Calculated properties

oxidation of the Al–As bond in the AlAs cluster model AlCl₂(H₂O)-AsH₂ by H₂O₂ in aqueous solution, alternative path (not the lowest found) via multi-step oxidation, 3 extra explicit waters, 1 M etchant | r²SCAN-D4/SMD//B3LYP-D4 (remark: this method missed its lab check; the metal has fewer neighbors than in many solids, so may react far more easily than its film; the metal may hold too few waters; ωB97M-V's barriers on metals are below measured ones) | ΔG‡(25 °C, largest rise from reactants or any earlier minimum): 13.5 kJ mol⁻¹
bare Ru(0001) slab, N atom (bonded to C and W, and to Ru of the surface) of intact adsorbed W(NtBu)2(NMe2)2, adsorbate coverage of 0.63 per nm² | r²SCAN ΔSCF on r²SCAN+rVV10 geometries (remark: not checked against measurements; partly dissociated, with a bond stretched by over 18%; at best metastable, as a reacted form is lower) | core-level N 1s binding-energy shift (relative to N bonded to C and W in gaseous W(NtBu)2(NMe2)2, after adding the adsorbate-free surface's work function): 0.04 eV | initial-state part of the N 1s shift (relative to N bonded to C and W in gaseous W(NtBu)2(NMe2)2, after adding the adsorbate-free surface's work function): 2.38 eV | final-state (screening) part of the N 1s shift (relative to N bonded to C and W in gaseous W(NtBu)2(NMe2)2, after adding the adsorbate-free surface's work function): -2.34 eV
Mo(CO)₆/GaAs(110), clean surface, molecular adsorption, coverage 0.74 nm⁻² | r²SCAN+rVV10 (remark: this method missed its lab check) | Ead (negative values indicate attraction to the surface): -0.57 eV
6-atom rhenium cluster adsorbed on the α-cristobalite SiO₂(101) surface bearing 2.4 trimethylsiloxy and 2.4 OH groups per nm², most stable cluster geometry obtained, surface reaction not included | r²SCAN+rVV10 (remark: this method missed its lab check; an atom lies within the surface; may include a change of the surface itself; includes the cost of raising sunken adatoms to the surface; rests on an intact structure that is metastable against reacting with the surface) | binding energy per atom relative to isolated adatoms (positive = bound): 4.00 eV | energy required to detach a single atom from the cluster onto the bare surface as an isolated adatom: 6.74 eV
interstitial O near the interface of monoclinic HfO2(001) on amorphous SiO2, 5.2 Å into the amorphous SiO2 from interface 2, bonded to 1 O + 2 Si at charge +1, bonded to 2 Si at charge -2 | DFT-r2SCAN (remark: one site in one model; shallow levels aren't counted; the defect moves or rebonds away from this site) | stable charge state with the Fermi level at the VBM of monoclinic HfO₂: 0.00 e | stable charge state at EF = E_CBM of monoclinic HfO₂: -2 e
gaseous CrI, name: chromium monoiodide | binary-encounter-Bethe (BEB) theory on Hartree-Fock orbitals with an ωB97M-V threshold (remark: not checked against measurements; its ionization threshold is unsure) | ⟨σ_ion v⟩ for Maxwellian electrons at kT_e = 2 eV: 1.1e-15 m³/s | ⟨σ_ion v⟩ for Maxwellian electrons at kT_e = 3 eV: 6.3e-15 m³/s | ⟨σ_ion v⟩ for Maxwellian electrons at kT_e = 5 eV: 2.9e-14 m³/s | ⟨σ_ion v⟩ for Maxwellian electrons at kT_e = 10 eV: 1.1e-13 m³/s
SiH₃I* → SiH₂I* + H* on the Ni/Si-terminated NiSi(010) surface (lattice parameters b < a < c) | RPBE//rev-vdW-DF2 (remark: it probably has a faster way to split) | energy barrier for the surface reaction from the adsorbed initial state: 0.09 eV | apparent activation energy relative to the gas-phase reactant: -0.15 eV
Hf in P6₃/mmc, (101̄0)[1̄21̄0] shear loading, all other σij = 0 | DFT-r2SCAN | ε⊥ (normal to the slip plane) at shear strain γ = 12.2%: 2.4 % | ε⊥ (normal to the slip plane) at shear strain γ = 14%: 3.5 %